## In4Ga3Sb7 (R3m), R3m order with 29% unlike pairs
PET-OMAD-S (machine-learned potential) results
modulus of rigidity (Hill average): 22.39 GPa
polycrystalline Young's modulus (Hill): 57.53 GPa
elastic stiffness constant C11: 77.85 GPa
elastic stiffness constant C12: 28.48 GPa
elastic stiffness constant C13: 25.89 GPa
elastic stiffness constant C33: 84.18 GPa

## Te2MoO9 (P4/mmm)
PET-OMat-S (machine-learned potential) results
modulus of rigidity (Hill average): 128.6 GPa
polycrystalline Young's modulus (Hill): 303.3 GPa
elastic stiffness constant C11: 488.6 GPa
elastic stiffness constant C12: -3.24 GPa
elastic stiffness constant C13: -7.82 GPa
elastic stiffness constant C33: 480.8 GPa

## BiTaCl8 (P2)
PBE+D3(BJ) results
modulus of rigidity (Hill average): 4.39 GPa
polycrystalline Young's modulus (Hill): 11.42 GPa
Poisson's ratio (Hill): 0.300

## ZrTi2PtSi4 (No. 6)
PET-OMat-S (machine-learned potential) results
modulus of rigidity (Hill average): 51.42 GPa
polycrystalline Young's modulus (Hill): 134.8 GPa

## TaInAs (No. 5)
PET-OMat-S (machine-learned potential) results
modulus of rigidity (Hill average): 43.58 GPa
polycrystalline Young's modulus (Hill): 112.9 GPa

## Ta3Nb3C2P4 (P-3m1)
MACE-MPA-0 (machine-learned potential) results
modulus of rigidity (Hill average): 67.51 GPa
polycrystalline Young's modulus (Hill): 179.0 GPa
elastic stiffness constant C11: 313.0 GPa
elastic stiffness constant C12: 132.2 GPa
elastic stiffness constant C13: 133.4 GPa
elastic stiffness constant C33: 180.7 GPa

## In5Al2P5Sb2 (R3m)
PET-OMat-S (machine-learned potential) results
modulus of rigidity (Hill average): 27.86 GPa
polycrystalline Young's modulus (Hill): 71.34 GPa
elastic stiffness constant C11: 94.05 GPa
elastic stiffness constant C12: 34.88 GPa
elastic stiffness constant C13: 30.09 GPa
elastic stiffness constant C33: 109.1 GPa

## Sn2GeSe6 (No. 162)
MACE-MPA-0+D3(BJ) (machine-learned potential) results
modulus of rigidity (Hill average): 14.93 GPa
polycrystalline Young's modulus (Hill): 37.68 GPa
elastic stiffness constant C11: 94.78 GPa
elastic stiffness constant C12: 33.54 GPa
elastic stiffness constant C13: 10.63 GPa
elastic stiffness constant C33: 18.32 GPa

## Fe3CoPd3 (No. 8)
PET-OMat-S (machine-learned potential) results
modulus of rigidity (Hill average): 46.05 GPa
polycrystalline Young's modulus (Hill): 124.4 GPa
Poisson's ratio (Hill): 0.351
longitudinal wave speed cL in a polycrystal: 4.565 km s⁻¹
polycrystalline transverse sound velocity: 2.186 km s⁻¹
θD from the mean sound velocity: 307.9 K

## MgCd3Zn2S6 (No. 156)
PET-OMat-S+D3(BJ) (machine-learned potential) results
modulus of rigidity (Hill average): 20.20 GPa
polycrystalline Young's modulus (Hill): 54.72 GPa
elastic stiffness constant C11: 88.95 GPa
elastic stiffness constant C12: 50.37 GPa
elastic stiffness constant C13: 43.74 GPa
elastic stiffness constant C33: 111.2 GPa

## PtIrSi2 (No. 31)
MACE-MPA-0 (machine-learned potential) results
modulus of rigidity (Hill average): 88.92 GPa
polycrystalline Young's modulus (Hill): 234.2 GPa

## Ru3RhN (No. 221)
LDA results
modulus of rigidity (Hill average): 165.2 GPa
polycrystalline Young's modulus (Hill): 426.2 GPa
elastic stiffness constant C11: 630.7 GPa
elastic stiffness constant C12: 191.5 GPa
elastic stiffness constant C44: 136.4 GPa
Poisson's ratio (Hill): 0.290